DFT results

When Ca₃Mg₆SbP₂As₃ (P31m) is calculated with LDA (remark: doubtful: it includes the strain energy of another functional's geometry), the CaMg₂PAs–CaMg₂SbAs mixing energy (P3m1 endmembers as reference) is 5.140 meV atom⁻¹.